Computed values

## tetragonal BeLiO4P (I-4)
DFT (r2SCAN) results
density: 2.70 g/cm³
cohesive energy: 5.56 eV/atom

## cubic Co8Fe5Ge3 (Pm-3m)
DFT (r2SCAN) results
density: 8.67 g/cm³
energy above competing phases: 5 meV/atom
cohesive energy: 4.75 eV/atom
states at Fermi level: 0.19 per eV per atom

## triclinic F3FeLi (P1)
DFT (r2SCAN) results
density: 3.74 g/cm³
energy above competing phases: 62 meV/atom
cohesive energy: 4.43 eV/atom

## triclinic F5Li2Mn (P-1)
r²SCAN+rVV10 results
density: 3.29 g/cm³
energy above competing phases: 30 meV/atom
cohesive energy: 4.42 eV/atom